First-principles data

Within MS1, a neutral interstitial Li atom in Cd3Hg2S4Te (Imm2) (30-atom cell) is found to have a calculated widest gap near the Fermi level of 0.284 eV and a calculated gap between filled and empty levels of 0.000 eV.